Within DFT-HSE06, Ag2 P4 Sn2 Sr3 in P-3m1, no. 164 is found to have a lowest optical phonon at the zone centre (negative if imaginary) of -80.38 cm⁻¹.